Crystal	System	Theory	Remark	Core-level C 1s binding-energy shift (relative to C bonded to 2 H, C and Ga in gaseous GaEt3, after adding the adsorbate-free surface's work function) [eV]
Ru(0001) with one fcc-bound H atom per top-layer Ru atom	C atom (in a molecule with no bond to the surface; bonded to 2 H, C and Ga; one of 3 alike) of intact adsorbed GaEt3, adsorbed at a surface density of 0.99 × 10¹⁴ per cm²	RPBE ΔSCF on r²SCAN+rVV10 geometries	not checked against measurements	-1.45